DFT results

We ran HSE06 on La₄Cu₄O₄SSe₃ (No. 99) (+1.6% uniaxial strain along [110]) and found that its theoretical bandgap energy is 2.7 eV. We ran DD-PBE0+SOC on KRb5Ag2Br4 (C2/m) and found that its theoretical bandgap energy is 3.3 eV.